Simulation summary

WAl4 (Cm) by r2SCAN -> crystallographic density Dx 6.12 g/cm3, energy above the convex hull of competing phases 34 meV per atom, cohesive energy Ec 4.62 eV per atom, DOS at the Fermi level 0.33 per eV per atom; vs experiment: density = 6.04 g/cm³ (X-ray)
SrPtZn2 (R-3m) by r2SCAN -> formation energy from the elements -0.55 eV per atom
HgIn2SeS3 (Imm2) by r²SCAN+rVV10 -> calculated energy gap 0.60 eV
vanadium(II) bromide (P-3m1) by HSE06+D3 -> calculated minimum vertical gap between the valence and conduction bands 3.99 eV, crystallographic density Dx 4.81 g/cm3; vs experiment: density = 4.52 g/cm³ (CdI2 type, 293 K, pyknometry)
NaBC (P6_3/mmc) by HSE06 -> calculated minimum vertical gap between the valence and conduction bands 1.97 eV
cubic double perovskite Sr2ScTaO6 by r2SCAN -> formation energy from the elements -3.48 eV per atom
CuFeF6 (P2_1/c) by r2SCAN -> atomic volume 11.9 Å^3/atom
ZrNF (R-3m) by rev-vdW-DF2 -> formation energy from the elements -2.58 eV per atom
NaZrSb (P4/nmm) by r2SCAN -> formation energy from the elements -0.55 eV per atom
RbAu3Se2 (P-3m1) by r²SCAN+rVV10 -> crystallographic density Dx 8.29 g/cm3, energy above the convex hull of competing phases 24 meV per atom, cohesive energy Ec 3.38 eV per atom
K2BaBr6 (P4/mmm), spin polarization neglected by r2SCAN -> calculated minimum vertical gap between the valence and conduction bands 2.15 eV
potassium magnesium carbonate (R-3m) by r2SCAN -> crystallographic density Dx 2.80 g/cm3, energy above the convex hull of competing phases -12 meV per atom, cohesive energy Ec 5.30 eV per atom; vs experiment: density = 2.671 g/cm³ (single crystal)